Calculated properties

- thermal ALD of CuAl2 on Al/Cu-terminated θ-CuAl2(101) from Cu(hfac)(vtms), then AlI3, then H2, doses: 10 Pa for 2 s then 100 Pa for 10 s then 100 Pa for 10 s, with 5 s purges, hfac: hexafluoroacetylacetonate, vtms: vinyltrimethylsilane, SiC5H12: a mean-field microkinetic model on r2SCAN+rVV10//rev-vdW-DF2 (worse than guessing on published processes) (remark: this model missed its lab check; the precursor already loosens a ligand as it lands; the model has no sink for the precursor's carbon, so any that stays limits growth; saturation is unsure, as dense layers rebuild the surface; no growth of CuAl2, with solid C favoured; that may be false, as this functional puts deposition too far uphill) net number of Al atoms deposited per unit area per cycle at 200 °C -0.011 atoms/nm², net number of Cu atoms deposited per unit area per cycle at 200 °C 0.00 atoms/nm², net number of Al atoms deposited per unit area per cycle at 300 °C 0.00 atoms/nm², net number of Cu atoms deposited per unit area per cycle at 300 °C 0.0081 atoms/nm²